First-principles data

1. melt-quenched amorphous InGaZnO4 (quench rate 270 K/ps), O atom (of a hydroxyl; neighbours Zn at 2.05 Å (which has 4 O), In at 2.22 Å (5 O), In at 2.25 Å (6 O); H at 0.966 Å; 0.97 Å from the defect) at interstitial H (charge +1; as a hydroxyl; nearest metals Zn at 2.5 Å, In at 2.8 Å, In at 2.8 Å, Ga at 3.0 Å and In at 3.1 Å): r2SCAN (remark: not checked against measurements; a learned potential made the glass; without the cell's charged background, about 0.2 eV higher per unit of positive charge; with the core hole its sign may differ) initial-state O 1s binding energy relative to the average for oxygen in the defect-free film 1.10 eV, O 1s binding energy shift in the initial-state approximation, relative to the same atom without the defect 1.98 eV
2. amorphous In-Ga-Zn-O (In:Ga:Zn = 4:1:1), O atom (bonded to 1 In, 1 Ga and 2 Zn; 2.88 Å from the defect) at interstitial H (charge -1; as H on metal; nearest metals Zn at 1.7 Å, Ga at 1.7 Å, Zn at 2.3 Å, Zn at 2.7 Å and Ga at 3.1 Å): r2SCAN (remark: not checked against measurements; a learned potential made the glass; usually not the lowest form at this charge; without the cell's charged background, about 0.2 eV higher per unit of positive charge; with the core hole its sign may differ) initial-state O 1s binding energy relative to the average for oxygen in the defect-free film 0.29 eV, O 1s binding energy shift in the initial-state approximation, relative to the same atom without the defect 0.00 eV
3. amorphous ternary oxide containing gallium and zinc in a mole ratio of 1 to 5, O atom (bonded to 1 Ga and 2 Zn; 3.18 Å from the defect) at an O vacancy (charge 0; the missing O was bonded to 1 Ga and 3 Zn; nearest metals Zn at 1.3 Å, Zn at 1.6 Å, Zn at 1.8 Å, Ga at 2.3 Å and Zn at 3.3 Å): r2SCAN (remark: not checked against measurements; a learned potential made the glass; with the core hole its sign may differ) initial-state O 1s binding energy relative to the average for oxygen in the defect-free film -0.54 eV, O 1s binding energy shift in the initial-state approximation, relative to the same atom without the defect -0.05 eV
4. amorphous In-Ga-Zn-O (In:Ga:Zn = 2:1:1), O atom (bonded to 1 In and 2 Zn; to 1 In and 3 Zn without the defect; 3.56 Å from the defect) at an O vacancy (charge +2; the missing O was bonded to 2 In and 1 Ga; nearest metals In at 2.2 Å, Ga at 2.9 Å, Zn at 3.2 Å, In at 3.4 Å and Ga at 3.8 Å): r2SCAN (remark: not checked against measurements; a learned potential made the glass; without the cell's charged background, about 0.2 eV higher per unit of positive charge; with the core hole its sign may differ) initial-state O 1s binding energy relative to the average for oxygen in the defect-free film -0.01 eV, O 1s binding energy shift in the initial-state approximation, relative to the same atom without the defect 0.03 eV